Calculated properties

1. cubic Sc3GaO (space group #221): r2SCAN+rVV10 elongation of the equilibrium shape 1, flatness of the equilibrium shape 1, share of the equilibrium shape on its main form of face 48 %, mean surface energy of the equilibrium shape 1.525 J/m², formation energy of a 5 nm particle -1.480 eV per atom, sphericity of the equilibrium shape 0.95